Simulation summary

rev-vdW-DF2 gives Rh(acac)(cod) adsorbed on Rh(111) precovered with 7.6 O per nm² (1.57 nm² cell, acac: acetylacetonate, cod: 1,5-cyclooctadiene) (remark: the layer rearranges into a higher form than its reference, and a lower one may exist; the layer has a lower arrangement that the search missed; the search may have missed a lower arrangement of the layer) a longest Rh-C bond length in the adsorbate of 2.13 Å.